{"compound": "L10 NiFe", "space_group": "P4/mmm", "method": "PBEsol", "formation energy [eV/atom]": -0.1}
{"compound": "Mg3Cu5(010)", "space_group": "Amm2", "system": "6.0 Å film", "method": "EAM (force field)", "surface energy [J/m2]": 1.2}
{"compound": "PbBi4Te7", "space_group": "P-3m1", "system": "neutral interstitial Pb (Pb(i)), 36-atom cell, from the pure elements", "method": "r²SCAN+D3(BJ)", "formation energy [eV]": 1.5}
{"compound": "MnZnO2", "space_group": "P-6m2", "system": "(11-20) surface, 3.6 Å film", "method": "PBEsol", "remark": "not the ground state", "surface energy [J/m2]": 0.9}